Calculated properties

DD-r²SCANH predicts that Li2TbYTe4 (lithium terbium yttrium telluride) in P2/m (remark: 4f levels left out) has an Eg^dir − Eg (DD-r2SCANH) of 0.00 eV.
r2SCAN meta-GGA predicts that ZrW2 in Fd-3m has a calculated band gap Eg of 0.00 eV. Measurements on it find a band gap of 0 eV (a metal, no gap).
r2SCAN meta-GGA predicts that the (001) surface of Cu2NiAl in P4/mmm (no spin) has a surface energy per unit area of 1.90 J m⁻².
r2SCAN meta-GGA gives CaRh2P (calcium rhodium phosphide) in Cmcm a density of 6.70 g/cm3, a signed distance to the hull of all other phases (positive above) of -29 meV/atom, an atomisation energy per atom of 5.04 eV per atom and a DOS at EF of 0.40 per eV per atom.
r²SCAN+rVV10 gives KLi9Ba17Sc9Ge12Si6 in Pmm2 a bulk modulus of 37 GPa.
HSE06 hybrid DFT gives Mg2ZnTe3 (magnesium zinc telluride) in Cmc21 a calculated Eg^dir of 2.95 eV, a calculated E_gap with SO coupling of 2.66 eV, a density of 4.28 g/cm3 and a signed distance to the hull of all other phases (positive above) of 10 meV/atom.
r2SCAN meta-GGA predicts that Nb6AsSeS6 in Pm has a net magnetic moment μ of 0.02 μB/atom.
HSE06 hybrid DFT gives BaO6SrTeZn in P4/nmm a calculated Eg^dir of 2.99 eV and a calculated E_gap with SO coupling of 2.99 eV.
r2SCAN meta-GGA predicts that potassium plumbite in P-1 has a density of 4.68 g/cm3, a signed distance to the hull of all other phases (positive above) of -9 meV/atom and an atomisation energy per atom of 3.44 eV per atom.
r²SCAN+rVV10 gives La6Sn6V5S22 (lanthanum tin vanadium sulfide) in P-1 a volume of 21.9 Å^3/atom.
r2SCAN meta-GGA gives Mg6B14O26(SO4) in F23 a calculated band gap Eg of 5.35 eV.
r2SCAN meta-GGA predicts that La5Nb2O12 (lanthanum niobium oxide) in C2/m has a density of 5.99 g/cm3, a signed distance to the hull of all other phases (positive above) of 13 meV/atom and an atomisation energy per atom of 7.03 eV per atom.